compound; space group; system; theory; remark; resonance frequency for phonon scattering [THz]
AlSb; F-43m; In on Al's site, neutral; PBEsol (partly with r²SCAN force constants) + T-matrix; not checked against measurements; 1.3
rutile germanium oxide; -; Y(Ge), charge -1; HSE06 (partly with r²SCAN force constants) + T-matrix; "not checked against measurements; the defect's scattering is probably a little low; a weak resonance can come from the cell's size"; 1.6
4H-SiC; P63mc; Au on Si's site, 4H polytype, hexagonal (h) Si site, neutral, 3 unpaired electrons; HSE06 (partly with r²SCAN force constants) + T-matrix; "not checked against measurements; leaves out scattering by the defect's spin or reorientation; from a small supercell, whose images affect the defect strongly"; 3.0
boron nitride (BN); F4̄3m; Mo(B), charge +1, 2 unpaired electrons; HSE06 (partly with r²SCAN force constants) + T-matrix; "not checked against measurements; the defect's scattering is probably a little low; a weak resonance can come from the cell's size; leaves out scattering by the defect's spin or reorientation; from a small supercell, whose images affect the defect strongly"; 4.4